Crystal; Case; Method; Result
gaseous SiCl2(OMe2); name: dichloro(dimethyl ether)silicon; ωB97X-D3(BJ); "Hirshfeld charge on the Si atom 0.15 e; least positive Hirshfeld charge on one Cl atom -0.21 e; most positive Hirshfeld charge on one Cl atom -0.19 e; Hirshfeld charge on the dimethyl ether ligand 0.25 e"
gaseous SiH2FI⁺; doublet, cation of: fluoroiodosilane; ωB97X-D3(BJ); "Hirshfeld charge on the Si atom 0.56 e; Hirshfeld charge on each H atom 0.00 e; Hirshfeld charge on the F atom -0.14 e; Hirshfeld charge on the I atom 0.58 e; Hirshfeld spin population on the Si atom 0.03; Hirshfeld spin population on each H atom 0.01"
gaseous SiMe2(NH2); name: amidodimethylsilicon; ωB97X-D3(BJ); "Hirshfeld charge on the Si atom 0.27 e; Hirshfeld charge on each methyl ligand -0.09 e; Hirshfeld charge on the amido ligand -0.09 e; Hirshfeld spin population on the Si atom 0.69; Hirshfeld spin population on each methyl ligand 0.09; Hirshfeld spin population on the amido ligand 0.12"
gaseous Si(OMe)3(OCH2CF3); name: trimethoxy(2,2,2-trifluoroethoxy)silane; ωB97X-D3(BJ); "Hirshfeld charge on the Si atom 0.55 e; Hirshfeld charge on each methoxo ligand -0.13 e; Hirshfeld charge on the 2,2,2-trifluoroethoxo ligand -0.16 e"
gaseous SiMe(NMe2)3; name: tris(dimethylamino)(methyl)silane; ωB97X-D3(BJ); "Hirshfeld charge on the Si atom 0.45 e; Hirshfeld charge on the methyl ligand -0.10 e; Hirshfeld charge on each dimethylamido ligand -0.11 e"
gaseous SiEt(OMe)2⁻; singlet, anion of: ethyldimethoxosilicon; ωB97X-D3(BJ); "Hirshfeld charge on the Si atom -0.04 e; Hirshfeld charge on the ethyl ligand -0.30 e; Hirshfeld charge on each methoxo ligand -0.33 e"
gaseous SiCl⁺; singlet, cation of: chlorosilylidyne radical; ωB97X-D3(BJ); "Hirshfeld charge on the Si atom 0.84 e; Hirshfeld charge on the Cl atom 0.15 e"
gaseous SiCl2(NHMe2)⁺; doublet, cation of: dichloro(dimethylamine)silicon; ωB97X-D3(BJ); "Hirshfeld charge on the Si atom 0.41 e; Hirshfeld charge on each Cl atom 0.00 e; Hirshfeld charge on the dimethylamine ligand 0.59 e; Hirshfeld spin population on the Si atom 0.68; Hirshfeld spin population on each Cl atom 0.11; Hirshfeld spin population on the dimethylamine ligand 0.1"